1. Cs₃ScBr₆ [R3̄c]: r2SCAN+rVV10 bulk modulus B 11 GPa
2. Gd2Bi4O9 [I4/m]: r²SCAN bulk modulus B 53 GPa